When CoCu3 (Pmmm) (+2% biaxial strain in the (001) plane) is calculated with PBEsol, the longest Cu bond length in the first coordination shell is 2.552 Å and the strain component in the direction normal to (001) is -1.425 %.

We ran PBEsol on CdZn2S2Se (P3m1) (-1.2% biaxial strain in the (0001) plane) and found that its a-axis length is 3.885 Å, its c-axis length is 9.931 Å, its mass per unit volume is 4.941 g/cm3, its average distance from each atom to its closest neighbor is 2.380 Å, its minimum first-shell coordination distance d_min of S is 2.320 Å and its longest S bond length in the first coordination shell is 2.498 Å.

When Co2Pd (I4/mcm) (on the lattice of Co2Cu) is calculated with PBEsol, the average distance from each atom to its closest neighbor is 2.156 Å and the avg. NN distance at the Pd site (10 neighbors) is 2.388 Å.

We ran PBE+D3 on Hg2SeTe (R3m) (+2% uniaxial strain along [0001]) and found that its elastic strain energy is 2.007 meV per atom and its σ (uniaxial, tension positive) is 0.909 GPa.

We ran PBEsol on ordered Sn0.2Ge0.4Si0.4 (Cm) (remark: doubtful: the gap is so narrow that the bands may be inverted) and found that its harmonic average of the effective mass of holes over crystal directions is 0.085 m0.

When EuGe2Si4C8 (Imm2) is calculated with PBE+U, the net spin moment is 0.47 μ_B/atom.

We ran PBE on Al3NP2 (P3m1) (-3% biaxial strain in the (0001) plane) and found that its strain component in the direction normal to (0001) is 1.492 %.

When Sc6Se2Te7 (C2/m) is calculated with rSCAN, the harmonic average of the effective mass of holes over crystal directions is 0.306 m0.